Computed values

| Compound | Symmetry | System | Method | Result |
|---|---|---|---|---|
| ScGeSe | P4/nmm | neutral Se interstitial, 24-atom cell, from the pure elements | PET-MAD-S 1.6 (machine-learned potential) | defect formation energy 2.0 eV |
| Co3Ni2 | R-3m | - | PBEsol | v_t (polycrystal) 3.547 km s⁻¹; elastic Debye temperature θ_D 539.6 K |